Calculated properties

Q: What does r2SCAN+rVV10 give for K₂MgS₂ (Ibam, no. 72)?
A: The theoretical VBM–CBM gap is 3.46 eV.

Task: estimate the DFT-HSE06 result for AgTa₂F₁₂ (P-1, no. 2).
Answer: theoretical VBM–CBM gap 3.19 eV

Task: estimate the DFT-HSE06 result for Ca₆BiGe₈O₂₄ (C2, no. 5).
Answer: theoretical VBM–CBM gap 1.79 eV

Task: estimate the DFT-r2SCAN result for Li₃TeF (Pm-3m, no. 221).
Answer: theoretical VBM–CBM gap 3.34 eV

Q: What does DFT-r2SCAN give for KNbTeO6 (P41)?
A: The theoretical VBM–CBM gap is 2.74 eV.

Q: What does DFT-HSE06 give for Hg₂ZnTe₃ (Cc, no. 9)?
A: The theoretical VBM–CBM gap is 0.66 eV.

Q: What does DFT-r2SCAN give for Ho₃Pt₂ (R-3, no. 148) (remark: 4f levels left out)?
A: The theoretical VBM–CBM gap is 0.00 eV.

Q: What does DFT-HSE06 give for Bi₂SF₄ (P-3m1, no. 164)?
A: The theoretical VBM–CBM gap is 2.86 eV.

Q: What does DFT-r2SCAN give for Sc₃Bi₂Se (Fddd, no. 70)?
A: The theoretical VBM–CBM gap is 0.00 eV.

Q: What does DFT-r2SCAN give for CeHf3O8 (P1)?
A: The theoretical VBM–CBM gap is 2.20 eV.

Task: estimate the DFT-HSE06 result for SrLaAlTiO₆ (P4mm, no. 99).
Answer: theoretical VBM–CBM gap 3.36 eV

Task: estimate the DFT-HSE06 result for Pb₂₆BeS₂₇ (Imm2, no. 44).
Answer: theoretical VBM–CBM gap 0.95 eV